With GGA-PBEsol, we obtain for MgZnSe2 (P3m1) (-1.6% biaxial strain in the (0001) plane) an energy relative to the unstrained cell of 4.078 meV/atom and a mean in-plane stress, positive in tension of -1.645 GPa.
Calculations on InGa2As3 (Imm2) (+4.5% uniaxial strain along [001], other dimensions held) with SevenNet-0 (machine-learned potential) yield an energy relative to the unstrained cell of 11.76 meV/atom and a uniaxial stress, positive in tension of 3.222 GPa.
Calculations on ilmenite nickel titanium trioxide (No. 148) (under uniaxial strain of +2.4% in the [1-100] direction, other dimensions fixed) with PET-OMat-S (machine-learned potential) yield an energy relative to the unstrained cell of 5.579 meV/atom and a uniaxial stress, positive in tension of 7.122 GPa.
Calculations on EuPb3 (P4/mmm) (+1.8% shear strain between [110] and [001]) with MACE-MPA-0 (machine-learned potential) yield an energy relative to the unstrained cell of 0.678 meV/atom and a shear stress of 0.394 GPa.
Calculations on the lanthanum yttrium nitride LaY4N5 (No. 166) (biaxially strained by -1% in the (0001) plane) with PET-MAD-S 1.6 (machine-learned potential) yield an energy relative to the unstrained cell of 3.186 meV/atom and a mean in-plane stress, positive in tension of -3.357 GPa.
With GGA-PBE, we obtain for the titanium tungsten oxide TiWO5 (No. 31) (+0.75% shear, axes [010] and [100]) an energy relative to the unstrained cell of 0.128 meV/atom and a shear stress of 0.407 GPa.
Calculations on the tin magnesium oxide Sn5MgO6 (No. 99) (biaxially strained by +2.25% in the (001) plane) with PET-OMAD-S+D3(BJ) (machine-learned potential) yield an energy relative to the unstrained cell of 8.397 meV/atom and a mean in-plane stress, positive in tension of 3.503 GPa.
Calculations on Pt3GeSi (No. 63) (biaxially strained by -2% in the (001) plane) with MACE-MPA-0 (machine-learned potential) yield an energy relative to the unstrained cell of 8.484 meV/atom and a mean in-plane stress, positive in tension of -4.230 GPa.
Calculations on W2NbTaS4Se4 (No. 187) (biaxially strained by +0.8% in the (0001) plane) with optB88-vdW (remark: doubtful: it includes the strain energy of another functional's geometry) yield an energy relative to the unstrained cell of -5.241 meV/atom.
Calculations on the titanium niobium oxide TiNbO4 (No. 119) (under biaxial strain of +2.4% in the (001) plane, other dimensions fixed) with MACE-MPA-0 (machine-learned potential) yield an energy relative to the unstrained cell of 15.46 meV/atom and a mean in-plane stress, positive in tension of 7.596 GPa.
With r²SCAN, we obtain for WMo intermetallic (No. 67) (biaxially strained by +2% in the (100) plane) (remark: doubtful) an energy relative to the unstrained cell of 20.25 meV/atom.
Calculations on FeCo2Pt (P2/m) (+1.12% shear strain between [010] and [100]) with CHGNet 0.3.0 (machine-learned potential) yield an energy relative to the unstrained cell of 0.174 meV/atom and a shear stress of 0.405 GPa.
Calculations on AlBiTiScO6 (No. 146) (biaxially strained by +0.8% in the (0001) plane) with CHGNet 0.3.0 (machine-learned potential) yield an energy relative to the unstrained cell of 0.953 meV/atom and a mean in-plane stress, positive in tension of 1.558 GPa.
With PBE+D3(BJ), we obtain for BiSbSeTe2 (Cm) (-1.5% biaxial strain in the (001) plane) an energy relative to the unstrained cell of 2.754 meV/atom and a mean in-plane stress, positive in tension of -0.939 GPa.
Calculations on W3MoS8 (Pmm2) (-2.4% biaxial strain in the (010) plane) with CHGNet 0.3.0+D3(BJ) (machine-learned potential) yield an energy relative to the unstrained cell of 14.65 meV/atom and a mean in-plane stress, positive in tension of -5.459 GPa.
With PET-MAD-S 1.6+D3(BJ) (machine-learned potential), we obtain for Bi3SbTe6 (No. 160) (biaxially strained by -2% in the (0001) plane) an energy relative to the unstrained cell of 4.886 meV/atom and a mean in-plane stress, positive in tension of -1.183 GPa.
Calculations on the barium scandium tantalum oxide Ba2ScTaO6 (No. 123) (biaxially strained by -3.6% in the (001) plane) with GGA-PBE yield an energy relative to the unstrained cell of 44.62 meV/atom and a mean in-plane stress, positive in tension of -14.65 GPa.
With PET-MAD-S 1.6 (machine-learned potential), we obtain for Cd5S3Se2 (R3m) (-1% biaxial strain in the (11-20) plane) an energy relative to the unstrained cell of 1.228 meV/atom and a mean in-plane stress, positive in tension of -0.717 GPa.
Calculations on the hafnium titanium niobium silicide HfTiNb2Si4 (No. 6) (under biaxial strain of +1.5% in the (100) plane, other dimensions fixed) with PET-OMAD-S (machine-learned potential) yield an energy relative to the unstrained cell of 8.084 meV/atom and a mean in-plane stress, positive in tension of 5.469 GPa.
With r²SCAN+D3(BJ)-ATM, we obtain for KLiAu2S2 (Amm2) (+1.6% biaxial strain in the (001) plane) an energy relative to the unstrained cell of 1.420 meV/atom and a mean in-plane stress, positive in tension of 0.568 GPa.
With GGA-PBE, we obtain for aluminium antimonide (No. 216) (+1.6% [110] uniaxial strain) an energy relative to the unstrained cell of 1.662 meV/atom and a uniaxial stress, positive in tension of 1.183 GPa.
Calculations on SnPb2Si3Ge6 (P31m) (-1.6% biaxial strain in the (0001) plane) with GGA-PBEsol yield an energy relative to the unstrained cell of 5.783 meV/atom and a mean in-plane stress, positive in tension of -2.343 GPa.
With GFN1-xTB (tight binding), we obtain for the sodium molybdenum selenide NaMo3Se3 (No. 176) (biaxially strained by -1.5% in the (11-20) plane) an energy relative to the unstrained cell of 4.153 meV/atom and a mean in-plane stress, positive in tension of -2.390 GPa.
With EAM (force field), we obtain for TiMo intermetallic (No. 65) (biaxially strained by -0.5% in the (001) plane) (remark: doubtful: it relaxed to a cell whose proportions differ from the given one's by over 8%) an energy relative to the unstrained cell of 0.887 meV/atom and a mean in-plane stress, positive in tension of -1.729 GPa.
With MACE-MPA-0 (machine-learned potential), we obtain for NbWAl10 intermetallic (No. 149) (biaxially strained by +3% in the (0001) plane) an energy relative to the unstrained cell of 21.33 meV/atom and a mean in-plane stress, positive in tension of 6.835 GPa.
Calculations on trigonal Te (P3121) (+2% biaxial strain in the (0001) plane) with PBEsol+D3(BJ) yield an energy relative to the unstrained cell of 3.623 meV/atom and a mean in-plane stress, positive in tension of 0.954 GPa.
With PET-OMAD-S (machine-learned potential), we obtain for NbVO5 (Cm) (+3% biaxial strain in the (001) plane, other dimensions held) an energy relative to the unstrained cell of 26.04 meV/atom and a mean in-plane stress, positive in tension of 9.916 GPa.
Calculations on hexagonal tungsten silicide (No. 180) (biaxially strained by -1.5% in the (0001) plane) with MACE-MPA-0+D3(BJ) (machine-learned potential) yield an energy relative to the unstrained cell of 11.70 meV/atom and a mean in-plane stress, positive in tension of -9.790 GPa.
Calculations on the hafnium zirconium niobium oxide Hf2ZrNbO8 (No. 38) (+1.5% [100] uniaxial strain) with GGA-PBEsol yield an energy relative to the unstrained cell of 1.808 meV/atom and a uniaxial stress, positive in tension of 3.774 GPa.
With MACE-MPA-0 (machine-learned potential), we obtain for the zirconium titanium nitride ZrTi2N3 (No. 71) (under biaxial strain of -3% in the (001) plane, other dimensions fixed) an energy relative to the unstrained cell of 36.87 meV/atom and a mean in-plane stress, positive in tension of -20.07 GPa.
With PET-OMat-S (machine-learned potential), we obtain for Pt2CuIn intermetallic (No. 123) (-1% [100] uniaxial strain) an energy relative to the unstrained cell of 0.659 meV/atom and a uniaxial stress, positive in tension of -1.279 GPa.
With SevenNet-0+D3(BJ) (machine-learned potential), we obtain for the scandium indium oxide ScIn3O6 (No. 164) (-0.8% [11-20] uniaxial strain) an energy relative to the unstrained cell of 0.310 meV/atom and a uniaxial stress, positive in tension of -0.927 GPa.